First-principles data

RhAl intermetallic in Pm-3m, #221, randomly distributed substitutional Cu on Al sites, 6% of Al sites, equivalent to 2.8 per 100 total lattice sites | GGA-PBEsol | typical Cu–Cu NN distance 4.36 Å | typical nearest-neighbor distance from Cu to Al 2.92 Å | typical nearest-neighbor distance from Cu to Rh 2.58 Å | typical Al–Al NN distance 2.96 Å | typical nearest-neighbor distance from Al to Rh 2.55 Å | typical Rh–Rh NN distance 2.95 Å